DFT results

Within PBEsol, the band of the scissor of NH2 bonded to Hf and Si (mixed with the scissor of NH2 bonded to Hf; scissor of NH2 bonded to Si; 2 modes per cell) at the reacting site before the step N-H* + N-Hf(NH2)3* → (N)2Hf(NH2)2* + NH3 (earlier: HfCl4 binds at N-H and loses Cl as HCl, then NH3 replaces the grafted group's Cl with NH2, releasing HCl (three times)) on (0001) surface of β-Si₃N₄ bearing 6.0 NH₂ and 6.0 NH per square nanometer (1.5 nm² cell) (remark: not checked against measurements) is found to have an infrared intensity (per cell, field normal to the surface) of 6.4 km/mol.
Within r2SCAN+rVV10, the band of the O-H stretch of weakly hydrogen-bonded OH bonded to Si (the higher in wavenumber of 2 such; 2 modes per cell) at the reacting site before the step Ru(chd)(CO)3 → Ru(chd)(CO)2* + CO (chd = 1,3-cyclohexadiene) on α-cristobalite SiO2(101) with 4.9 single silanols per nm² (1.6 nm² cell) (remark: not checked against measurements) is found to have an infrared intensity (per cell, field normal to the surface) of 9.1 km/mol.